DFT results

formula & case & functional & remark & reaction energy to the adsorbed products, relative to the separated reactants [eV] \\
\hline
Mo (110), bare & reaction MoO2Cl2 → MoO2Cl* + Cl* at a full inhibitor layer of isopropanol (bound by iPrOH → C3H7O* + ½ H2; 3.9 per nm²), less one molecule per cell,, 1.54 nm² cell & r²SCAN+rVV10 & not checked against measurements & -5.23 \\
Ru (0001), bare & reaction HfCp(NMe2)3 → C11H22HfN3* + H* (by C-H scission; HfCp(NMe2)3 = (cyclopentadienyl)tris(dimethylamido)hafnium) at a full inhibitor layer of trimethylamine (bound by NMe3 → C3H8N* + ½ H2; 3.2 per nm²), 1.57 nm² cell & rev-vdW-DF2//r²SCAN+rVV10 & not checked against measurements; the inhibitors move aside, over an unknown barrier & 0.38 \\